Simulation summary

We ran r2SCAN on an O atom (bonded to 2 In and 1 Ga; 2.12 Å from the defect) at interstitial H (charge +1; as a hydroxyl; nearest metals Ga at 2.5 Å, In at 2.7 Å, Ga at 2.9 Å, Ga at 3.2 Å and In at 3.2 Å) in amorphous In-Ga oxide (In:Ga = 3:1) (remark: not checked against measurements; a learned potential made the glass; without the cell's charged background, about 0.2 eV higher per unit of positive charge; with the core hole its sign may differ) and found that its initial-state O 1s binding-energy shift (relative to its element's mean in the defect-free film) is -0.03 eV and its initial-state O 1s binding-energy shift (relative to the same atom without the defect) is 0.32 eV. We ran r2SCAN on diffusion of the Co self-interstitial along the Σ3 (112)[1-10] symmetric tilt grain boundary in fluorite CoSi2 (remark: not checked against measurements; not relaxed in its magnetic state) and found that its migration barrier (along [1-10]) is 1.83 eV. We ran scalar-relativistic r²SCAN on an isolated system of one neutral iron atom and one neutral gold atom (lowest-energy spin-unrestricted solution found) and found that its net number of unpaired spins (0.35 Å apart) is 1, its net number of unpaired spins (0.4 Å apart) is 1, its net number of unpaired spins (0.45 Å apart) is 1, its net number of unpaired spins (0.5 Å apart) is 1, its net number of unpaired spins (0.6 Å apart) is 3 and its net number of unpaired spins (0.7 Å apart) is 3. When an extra Au atom in amorphous Ni50Zr50 (relaxed from the largest voids, mean over sites) is calculated with r2SCAN (remark: not checked against measurements; a learned potential made the glass; other atoms move most in some hops), the solution energy at the easiest hop's saddle (against bulk Au) is 0.56 eV. When the W_Ta defect in orthorhombic tantalum(V) nitride (8f position, CN = 6 (N), average neighbour distance 2.09 Å) is calculated with DD-RSH-CAM, the distance from the W atom to its nearest neighbour, N (charge +1) is 1.82 Å, the displacement of the W atom from the lattice site (charge +1) is 0.09 Å, the distance from the W atom to its nearest neighbour, N (charge 0) is 1.84 Å and the displacement of the W atom from the lattice site (charge 0) is 0.06 Å. When H_i in a-In-Ga-O (In:Ga = 2:1) is calculated with HISS + transition-state theory with r²SCAN prefactors (remark: a learned potential made the glass; the activation energy is too high, to judge by measurements), the standard deviation over samples of the activation energy of the defect's diffusivity (charge +1, 100 to 400 °C) is 0.18 eV. We ran r2SCAN on a Zn atom (bonded to 5 O; 3.13 Å from the defect) at interstitial H (charge -1; as H on metal; nearest metals Zn at 1.8 Å, Zn at 2.0 Å, Ga at 2.0 Å, Ga at 2.8 Å and Zn at 3.1 Å) in a-InGaZnO₄ (cooling rate 3 K/ps) (remark: not checked against measurements; a learned potential made the glass; usually not the lowest form at this charge; without the cell's charged background, about 0.2 eV higher per unit of positive charge; with the core hole its sign may differ) and found that its initial-state Zn 1s binding-energy shift (relative to its element's mean in the defect-free film) is 0.04 eV and its initial-state Zn 1s binding-energy shift (relative to the same atom without the defect) is 0.06 eV. When the transition state of the gas-phase oxidative addition Rh(acac)(cod) + SiH2Cl2 → RhH(SiHCl2)(acac)(cod) (singlet path; acac: acetylacetonate, cod: 1,5-cyclooctadiene) is calculated with ωB97X-D3(BJ), the Si-H distance (breaking bond) is 1.50 Å, the Si-H Mayer bond order (breaking bond) is 0.77, the Rh-Si distance (forming bond) is 2.72 Å, the Rh-Si Mayer bond order (forming bond) is 0.29, the Rh-H distance (forming bond) is 1.96 Å and the Rh-H Mayer bond order (forming bond) is 0.19. We ran r²SCAN on HSE06 geometries on the Cᵢ defect in 3C-silicon carbide (3C polytype, charge +1, spin 1/2, about D2 symmetry, nucleus: C with 1 C at 1.31 Å and 2 Si at 1.83 Å, part of the defect and with the most spin, mean of 2 alike) (remark: in a test radical the isotropic part was over 25% off the all-electron value) and found that its isotropic ¹³C hyperfine coupling a is 54.5 MHz and its axial ¹³C hyperfine coupling b (A∥ = a + 2b) is 42.3 MHz. When wurtzite-type AlN with scandium substituted on 41.7% of the cation sites ((0001)-oriented film at -1% biaxial strain, single Al₂₈Sc₂₀N₄₈ special quasirandom structure) is calculated with LDA (remark: not checked against measurements), the lattice constant a is 3.269 Å and the lattice constant c is 4.939 Å. When a Ga atom (bonded to 4 O; 3.69 Å from the defect) at interstitial H (charge -1; as H on metal; nearest metals Zn at 1.6 Å, Ga at 1.8 Å, Ga at 2.7 Å, Ga at 3.4 Å and Ga at 3.4 Å) in amorphous oxide with a metal composition of In:Ga:Zn = 1:4:1 is calculated with LAK on r²SCAN geometries (remark: such values missed their lab check; a learned potential made the glass; usually not the lowest form at this charge), the quadrupole coupling C_Q of ⁷¹Ga is -12.4 MHz. We ran r²SCAN+rVV10 + transition-state theory with a kT/h prefactor on vacant O site near the boundary between non-crystalline HfO₂ and non-crystalline Al₂O₃ (5.0 Å into the amorphous Al2O3 from interface 1, total charge 0, reaction: the O vacancy + H2 → 2 H on its cations) (remark: one path at one site in one model; may include a change elsewhere in the stack; not checked against measurements) and found that its log10 of the zero-point-corrected forward rate per second (at 125 °C) is 7.2, its log10 of the zero-point-corrected forward rate per second (at 400 °C) is 9.8, its log10 of the zero-point-corrected reverse rate per second (at 125 °C) is -30.9 and its log10 of the zero-point-corrected reverse rate per second (at 400 °C) is -12.8. When the reaction Zn-O + H2O → Zn-OH + H-O of one molecule with one Zn-O bond in vitreous Zn₂SiO₄ (one representative bond of length 1.9 Å between the attacked Zn (bound to 4 O) and the departing O (bound to 1 Si and 2 Zn, at 113° and 119° to the bond)) is calculated with r²SCAN on r²SCAN+rVV10 geometries (remark: barely checked against measurements; a learned potential made the glass; other bonds change too; probably about 0.2 eV too low, to judge by coupled cluster on molecules; the search is unsure in glasses with a metal; the attacked bond doesn't fully break; includes a lasting rearrangement of the glass; a higher saddle may lie on the way), the transition-state energy (relative to the free gas and the empty glass) is 1.40 eV. We ran r²SCAN+rVV10 on wurtzite-type GaN with gadolinium substituted on 16.7% of the cation sites ((0001)-oriented film at -3% biaxial strain, single Ga₄₀Gd₈N₄₈ special quasirandom structure) (remark: not checked against measurements) and found that its electromechanical coupling kt² is 0.8 %. We ran rev-vdW-DF2//r²SCAN+rVV10 on the reaction HfCp2Me2 → Hf(C5H5)2Me* + Me* (HfCp2Me2 = bis(cyclopentadienyl)dimethylhafnium) on clean Pt(111) (lateral cell area: 1.07 nm²) (remark: r2SCAN+rVV10 missed its lab check on barriers; a lower path may exist; a lower, reacted state exists; its electronic state is in doubt) and found that its activation barrier (from the adsorbed state) is 0.25 eV. We ran rev-vdW-DF2//r²SCAN+rVV10 on tricarbonyl(2,3-dimethylbutadiene)ruthenium adsorbed on OH-terminated a-WO₃ (4.1 OH/nm²) as a model for tungsten native oxide (lateral cell area: 1.46 nm²) (remark: not checked against measurements; one patch of a glass that a learned potential made) and found that its molecular adsorption energy (negative if bound) is -0.70 eV. We ran ωB97X-D3(BJ) on gaseous TaHCl4 (name: tetrachlorohydridotantalum) and found that its Hirshfeld charge on the Ta atom is 0.58 e, its Hirshfeld charge on the H atom is -0.09 e, its least positive Hirshfeld charge on one Cl atom is -0.14 e and its most positive Hirshfeld charge on one Cl atom is -0.10 e. We ran LC-ωPBE-D3(BJ)/SMD//B3LYP-D4 on H₃O⁺-assisted HF attack on SiH₃–NHSiH₃ (molecular model of hydrogen-rich SiN_x or polysilazane) in water with cleavage of the Si–N bond (associative mechanism, 3 additional explicit waters, preformed etchant complex at 1 mol/L) (remark: this method missed its lab check; ωB97M-V's Si-N barriers are far below those from measured etch rates) and found that its Gibbs energy barrier at 25 °C (largest rise from the reactants or any minimum reached first) is 27.9 kJ/mol and its log10 of the Eyring rate per bond in s⁻¹ (25 °C, 1 mol/L of preassociated etchant) is 7.9. When β-Si₃N₄(0001) with 6.0 NH₂ and 6.0 NH per nm², in which F has replaced 4.0 NH₂ per nm² (lateral cell area of 1.50 nm²) is calculated with r²SCAN+rVV10, the mean Bader charge before the modification (surface Si bonded to 1 F of the added atoms) is 3.22 e, the mean Bader charge after the modification (surface Si bonded to 1 F of the added atoms) is 3.27 e, the mean length of the intact back bonds to N before the modification (surface Si bonded to 1 F of the added atoms) is 1.723 Å and the mean length of the intact back bonds to N after the modification (surface Si bonded to 1 F of the added atoms) is 1.709 Å. When calcium- and hafnium-codoped wurtzite GaN, with 16.7% and 16.7% of cation sites occupied, respectively (stress-free, single Ga₃₂Ca₈Hf₈N₄₈ special quasirandom structure, collective polarization reversal through the hexagonal-BN-like intermediate) is calculated with HSE06 on r²SCAN+rVV10 geometries (remark: not checked against measurements), the switching barrier is 247.4 meV per formula unit. When an ordered monolayer of the alkyne C8H6 (Si-H* + R-C≡CH → Si-CH=CHR*, R = phenyl) on H-terminated Si(111) (one H per surface Si atom) (3.91 × 10¹⁴ molecules/cm², 2 per cell) is calculated with BEEF-vdW on rev-vdW-DF2 geometries (remark: not checked against measurements), the reaction energy per molecule (from the uncoated surface and the gas, negative if favourable) is -2.26 eV. When the reaction Mo(MeCp)(CO)2(NO) → Mo(MeCp)(CO)(NO)* + CO* (Mo(MeCp)(CO)2(NO) = dicarbonyl(methylcyclopentadienyl)(nitrosyl)molybdenum) at a full inhibitor layer of acetic acid (bound by AcOH → C2H3O2* + ½ H2; 7.4 per nm²), less one molecule per cell, on bare W(110) (1.48 nm² cell, gas at 10 Pa) is calculated with transition-state theory on r²SCAN+rVV10 (remark: not checked against measurements; from a constrained structure, not a true saddle; other bonds change too; the inhibitors move aside, over an unknown barrier; the top may be a constrained point on the way into the layer; with estimated vibrations), the log10 of the net rate per site in s⁻¹, ignoring competing reactions (150 °C) is -28.3, the log10 of the net rate per site in s⁻¹, ignoring competing reactions (250 °C) is -23.9 and the log10 of the net rate per site in s⁻¹, ignoring competing reactions (350 °C) is -20.8. When the reaction Ir(MeCp)* → Ir* + (MeCp)* on Ir(211) is calculated with RPBE//rev-vdW-DF2 (remark: DFT didn't follow the whole path; the saddle is mainly another motion than the bond's breaking), the activation barrier from the adsorbed reactant is 1.56 eV. When vacancy-assisted Pd migration in orthorhombic nickel monosilicide (Pnma) (Si-substitutional, in a pair with V_Si, axes chosen so that c > a > b) is calculated with PBEsol on r²SCAN geometries (remark: the same calculation in r2SCAN missed its lab check; may not be converged with the cell's size; an upper bound), the activation energy of diffusion at a fixed vacancy concentration is 1.27 eV. We ran r2SCAN on a Zn atom (neighbours O at 1.94, 1.96 and 1.96 Å; nearest metal In at 2.77 Å; 2.12 Å from the defect) at an O vacancy (charge +1; the missing O was bonded to 2 In and 1 Zn; nearest metals In at 1.6 Å, Zn at 2.1 Å, In at 2.5 Å, In at 2.6 Å and Zn at 2.7 Å) in indium zinc oxide (amorphous, 5 In per 1 Zn) (remark: not checked against measurements; a learned potential made the glass; it may ionize in a larger cell; the isotropic part lacks core polarization; this form is never the stable one in HSE06) and found that its isotropic ⁶⁷Zn hyperfine coupling is 76.1 MHz, its principal ⁶⁷Zn hyperfine value (smallest in size) is 68.5 MHz, its principal ⁶⁷Zn hyperfine value (middle in size) is 71.0 MHz and its principal ⁶⁷Zn hyperfine value (largest in size) is 88.8 MHz. We ran HSE06 on r²SCAN geometries on an O atom (of a hydroxyl; neighbours Ga at 1.90 Å (which has 4 O), Zn at 2.00 Å (4 O); H at 0.975 Å; 0.97 Å from the defect) at an O vacancy holding two H (charge +2; as one H on metal and a hydroxyl; the missing O was bonded to 2 Ga and 1 Zn; nearest metals Ga at 1.9 Å, Ga at 2.0 Å, Zn at 2.9 Å, Ga at 3.3 Å and Ga at 3.3 Å) in amorphous oxide with a metal composition of In:Ga:Zn = 1:3:2 (remark: such values missed their lab check; a learned potential made the glass; the sign means little, as η is near 1) and found that its quadrupole coupling C_Q of ¹⁷O is 6.72 MHz and its field-gradient asymmetry η is 0.80. We ran HSE06-D3(BJ)//r²SCAN+rVV10 with a ωB97M-V cluster correction on the etch step (*O)2Si(OH)2 + H2O(g) + H2O(g) → (*O)Si(OH)3 + *OH + H2O(g) (H2O breaking the Si-O back bond, with a second H2O as the proton's relay) on α-quartz SiO₂(0001) slab at a geminal hydroxyl coverage of 9.7 OH/nm² (periodic slab with a lateral area of 1.44 nm²) (remark: r2SCAN+rVV10 missed its lab check on barriers) and found that its activation barrier (from the adsorbed state) is 2.04 eV, its transition-state energy (relative to the separated reactants) is 0.98 eV and its reverse barrier (from the adsorbed products) is 0.65 eV. We ran HSE06 on Ti on W's site beside an adatom of H in free-standing monolayer 2H-WSe2 (remark: the same atoms are lower as another defect; such values missed their lab check) and found that its transition level above valence band (0/-1) is 0.69 eV, its transition level below conduction band (0/-1) is 1.39 eV and its transition level relative to the vacuum level (0/-1) is -4.79 eV. We ran DD-PBE0 on HSE06 geometries on the Feᵢ defect in zincblende SiGe (an ordered alloy, charge +1, spin 3/2, about C3v symmetry, nucleus: Si with 4 Ge at 2.40 Å, 4.65 Å from the atom with the most spin, mean of 3 alike) (remark: the isotropic part lacks core polarization) and found that its isotropic ²⁹Si hyperfine coupling a is -3.38 MHz and its axial ²⁹Si hyperfine coupling b (A∥ = a + 2b) is -0.46 MHz. When an isolated slab with 6 metal-atom layers built from bulk P21/c HfO₂ in the (010) orientation (1 HCl(ads) per side per cell, cell area 26 Å²) is calculated with one-shot HSE06 on r²SCAN+rVV10 orbitals and geometries (remark: not checked against measurements; sensitive to the arrangement of H), the change in ionisation energy from the bare film (from the bulk band edge, mean of both faces) is 0.09 eV. When sphalerite-structure Ga₀.₇₅Sc₀.₂₅N:In (4.17 at.% of cations) (no applied stress, one SQS realization with cell contents Ga₃₄Sc₁₂In₂N₄₈) is calculated with r²SCAN+rVV10, the volume per cation site is 24.39 Å³. We ran ωB97M-V with measured sublimation enthalpies on the reaction Rh(acac)(cod)(g) + 53/2 O3(g) → Rh(s) + 13 CO2(g) + 7 H2(g) + 53/2 O2(g) + 5/2 H2O(g) (acac: acetylacetonate, cod: 1,5-cyclooctadiene) (remark: this method missed its lab check) and found that its reaction enthalpy at 298 K is -105.43 eV.